Computed values

Q: What does DFT-r2SCAN give for Ti2FeIr2CuAl2 [P-4m2]?
A: The A^U is 1.2.

Q: What does r2SCAN+rVV10 give for BaAg2GeSeS3 [P1]?
A: The rms displacement of S along the a axis at 298 K is 0.110 Å, the rms displacement of S along the b axis at 298 K is 0.115 Å and the rms vibrational amplitude of sulfur in the c direction at 298 K is 0.113 Å.

Task: estimate the r2SCAN with spin–orbit coupling result for the strontium manganese nickel phosphide SrMnNiP2 [I-4m2].
Answer: orbital moment μL of Ni for spins parallel to the a axis 0.027 μ_B

Q: What does r2SCAN with spin–orbit coupling give for the Ti-Fe-Sn compound Ti3Fe2Sn3 [P-62m]?
A: The orbital moment μL of Fe for spins parallel to the c axis is 0.044 μ_B and the orbital moment μL of Fe for spins parallel to the a axis is 0.046 μ_B.

Task: estimate the DFT-r2SCAN result for Ba2MgB6O12 [R-3] (at a temperature of 600 K).
Answer: percentage share of four-phonon interactions in the scattering of heat-conducting phonons 11 and wave-like tunneling share of κL in percent 21

Q: What does DFT-r2SCAN give for MgMn3TiO8 [P1]?
A: The critical temperature for antiferromagnetic order is 85 K, the mean-field ordering temperature is 241 K, the Curie–Weiss temperature is -142 K, the magnon bandwidth W is 46 meV, the maximum magnon velocity v_max is 3.8 km s⁻¹ and the min. magnon speed is 0.64 km s⁻¹.

Q: What does r2SCAN+U shifted to the HSE06 gap give for Sr5La5CuNi4O20 [P1]?
A: The direct absorption coefficient at 589 nm is 23 per μm.

Task: estimate the r2SCAN with spin–orbit coupling result for K2NaBP2 [C2/m].
Answer: undoped electrical conductivity over relaxation time at 900 K 1.6e-05 ×10¹⁸ per Ω m s

Task: estimate the r2SCAN with HSE06 band edges result for the Ni_U defect in sodium cadmium uranium nitride Na4CdU3N8 [R-3m].
Answer: number of unpaired electrons (q = 0) 2

Q: What does r2SCAN+rVV10 with HSE06 band edges give for S on Br's site in WOBr4 [I4]?
A: The number of unpaired electrons (q = 0) is 1 and the number of unpaired electrons (q = -1) is 0.00.

Q: What does DFT-r2SCAN give for La6N4Te [Cmcm]?
A: The formation enthalpy is -1.44 eV per atom.

Task: estimate the r2SCAN with spin–orbit coupling result for holes in the valence band of Ba2SiP2 [P21/c] (remark: The undoped crystal's own electrons and holes change the coefficient by 10 μV/K or more up to 10¹⁸ per cm³ at 600 K and up to 10¹⁹ at 900 K, and the second set's often at heavier doping and lower temperature too. Those values, of which some even have their sign reversed, hang on the gap, and on giving electrons and holes the same relaxation time. r2SCAN usually makes a gap too narrow. HSE06 gives these bands a gap of 0.80 eV).
Answer: maximum PF/τ at 300 K 3.9 ×10¹⁰ W/(m K² s)

Task: estimate the DFT-r2SCAN result for the Mössbauer signal from 193Ir nuclei in Fe-Rh-Ir compound FeRhIr [P3m1].
Answer: Mössbauer quadrupole splitting of iridium 0.47 mm/s, Ir-site Vzz 3.02 ×10²¹ V/m² and quadrupole asymmetry parameter for iridium 0.00

Q: What does DFT-r2SCAN give for cobalt mercury selenocyanate (HgCo(SeCN)4) [I-4]?
A: The C-site Vzz is -3.65 ×10²¹ V/m².

Q: What does r2SCAN+rVV10 and r2SCAN give for K3MoO(SH)S3 [Pmn21]?
A: The electron-polaron mass m_pol is 9.2 m0.

Task: estimate the DFT-r2SCAN result for ZrTiIr2 [P4/mmm].
Answer: Ir-site Vzz -8.80 ×10²¹ V/m², quadrupole asymmetry parameter for iridium 0.00, absolute value of the nuclear quadrupole coupling constant of iridium 174 MHz and highest ν_NQR(Ir) 86.8 MHz

Q: What does r2SCAN with HSE06 band edges give for vanadium replacing Zr in barium zirconate (BaZrO3) [R-3c] (in the growth regime where the defect forms most readily)?
A: The defect formation enthalpy with the Fermi energy at midgap is 0.55 eV.

Task: estimate the r2SCAN+rVV10 with HSE06 band edges result for MgPd(110) [Pm-3m]/Bi2SiO5(110) [Cmc21] (remark: this method failed a lab check: a barrier's change between two metals on one substrate).
Answer: n-type Schottky barrier 0.09 eV

Task: estimate the HSE06 with spin–orbit coupling result for electrons in the conduction band of antiperovskite Yb3PbO.
Answer: Seebeck coefficient at 300 K and a carrier concentration of 1e+18 cm⁻³ -138 μV/K, Seebeck coefficient at 300 K and a carrier concentration of 1e+19 cm⁻³ -231 μV/K, Seebeck coefficient at 300 K and a carrier concentration of 1e+20 cm⁻³ -87 μV/K and Seebeck coefficient at 300 K and a carrier concentration of 1e+21 cm⁻³ -12 μV/K

Task: estimate the DFT-r2SCAN result for the Ba-Sr-Al compound BaSrAl [Cmcm].
Answer: Ba-site Vzz 5.53 ×10²¹ V/m², quadrupole asymmetry parameter for barium 0.72, absolute value of the nuclear quadrupole coupling constant of barium 31.6 MHz, highest ν_NQR(Ba) 17.1 MHz, Sr-site Vzz -2.24 ×10²¹ V/m² and quadrupole asymmetry parameter for strontium 0.06

Q: What does revPBE+D3 give for the lanthanum gold antimonide LaAuSb2 [P4/nmm]?
A: The longitudinal wave velocity vl is 3.60 km s⁻¹, the speed of sound (shear) is 1.94 km s⁻¹ and the θD is 219 K.

Q: What does r2SCAN+rVV10 give for the barium cerium copper selenide BaCe2CuSe5 [I4/mcm]?
A: The DOS-weighted average of E − E_VBM over occupied Cu 3d states is -2.09 eV, the occupation n_4p per Se atom is 4.7 and the DOS-weighted average of E − E_VBM over occupied Se 4p states is -2.64 eV.

Task: estimate the r2SCAN with spin–orbit coupling result for MgGeIrO6 [P-31c].
Answer: Ir orbital magnetic moment (spin quantization axis along [0.28 0 1]) -0.021 μ_B, O orbital magnetic moment (spin quantization axis along [0.28 0 1]) 0.011 μ_B, μ_orb of Ir (spins ∥ [120]) 0.010 μ_B and μ_orb of O (spins ∥ [120]) 0.010 μ_B

Task: estimate the DFT-r2SCAN result for the scandium rhodium iridium boride ScRhIr2B2 [Cmmm].
Answer: absolute value of the nuclear quadrupole coupling constant of boron 0.082 MHz

Q: What does DD-RSH-CAM give for the Ti_i defect in α-titanium nitride bromide?
A: The (4+/3+) CTL above the VBM is 0.73 eV and the (4+/3+) CTL below the CBM is 1.45 eV.

Task: estimate the DFT-r2SCAN result for La3AuO6 [P2/m] (at 300 K).
Answer: upper cut-off frequency enclosing 50% of the integrated spectral thermal conductivity κ(ω) for 100 nm grains 87 cm-1 and upper cut-off frequency enclosing 90% of the integrated spectral thermal conductivity κ(ω) for 100 nm grains 421 cm-1

Q: What does DFT-r2SCAN give for Ba6PtS [R-3]?
A: The DOS at the Fermi level is 0.39 per eV per atom.

Q: What does r2SCAN+rVV10 with HSE06 band edges give for PbI2 monolayer on a Pt(100) electrode (remark: the sheet didn't stay whole; this method failed a lab check: a barrier's change between two contacts, against spectra)?
A: The n-type Schottky barrier is 1.047 eV.

Q: What does DFT-r2SCAN give for the Mössbauer signal from 197Au nuclei in Pt-Au compound Pt8Au [Immm]?
A: The Mössbauer quadrupole splitting of gold is 0.17 mm/s, the Au-site Vzz is 1.55 ×10²¹ V/m² and the quadrupole asymmetry parameter for gold is 0.39.

Q: What does r2SCAN+rVV10 with HSE06 band edges give for a film of InS(010) [Pnnm] on TlI(010) [Cmcm] (remark: this method missed its lab check)?
A: The conduction band offset (InS relative to TlI) is -0.66 eV.

Q: What does HSE06 with spin–orbit coupling give for electrons in the conduction band of SrCa2(PO4)2 [R-3m]?
A: The Seebeck coefficient at 600 K and a carrier concentration of 1e+18 cm⁻³ is -699 μV/K, the Seebeck coefficient at 600 K and a carrier concentration of 1e+19 cm⁻³ is -501 μV/K, the Seebeck coefficient at 600 K and a carrier concentration of 1e+20 cm⁻³ is -304 μV/K and the Seebeck coefficient at 600 K and a carrier concentration of 1e+21 cm⁻³ is -120 μV/K.

Q: What does DFT-r2SCAN give for the Mössbauer signal from 193Ir nuclei in scandium iridium boride Sc3IrB7 [Cmcm]?
A: The Mössbauer quadrupole splitting of iridium is 0.46 mm/s, the Ir-site Vzz is 2.80 ×10²¹ V/m² and the quadrupole asymmetry parameter for iridium is 0.64.